First-principles data

formula, space group, method, incompressibility [GPa]
Ti2MoRu, P4/mmm, SevenNet-0 (machine-learned potential), 211